Simulation summary

When interstitial O in amorphous InGaZnO4 (at a site where it rests at charge 0 as a peroxide ion, with O bonded to In at 2.12 Å, In at 2.16 Å, and O bonded to In at 2.11 Å) is calculated with hybrid DFT (HSE06) (remark: a learned potential made the glass; not checked against measurements, and a related check on crystals missed; a single hole may be bound too weakly; one site in one model), the effective correlation energy U is -0.26 eV.
We ran DFT (r2SCAN) on a Si vacancy near the interface of SiO2 on 4H-SiC(11-20) (2.2 Å into the 4H-SiC from interface 2, at a site bonded to 4 C) (remark: one site in one model; the defect moves or rebonds away from this site; includes a wider rearrangement of the stack; the same calculation in HSE06 missed its lab check) and found that its effective electron correlation energy, U_eff, of the defect in charge state +1 is 1.23 eV, its effective electron correlation energy, U_eff, of the defect in charge state 0 is -0.40 eV and its effective electron correlation energy, U_eff, of the defect in charge state -1 is 1.18 eV.